Calculated properties

According to transition-state theory on HSE06-D3(BJ)//r²SCAN+rVV10, the reaction O-H* + HfCl4 → O-HfCl3* + HCl at a full inhibitor layer of butyltrihydroxysilane (bound by Si(nBu)(OH)3 + H* → SiC4H11O2* + H2O; 2.8 per nm²), less one molecule per cell, on amorphous SiO2 with 4.1×10¹⁴ OH/cm² (in-plane cell area 1.45 nm², pressure of the gas 10 Pa) (remark: not checked against measurements; one patch of a glass that a learned potential made; the slab has a lower form; the top may be a constrained point on the way into the layer; with estimated vibrations) has a Arrhenius activation energy of the reaction from the adsorbed state (250 °C) of 0.63 eV, a log10 of the rate constant of the reaction from the adsorbed state in s⁻¹ (250 °C) of 7.0, a log10 of the reverse rate constant in s⁻¹ (250 °C) of 8.2 and a log10 of the reaction probability per collision (250 °C) of 0.0.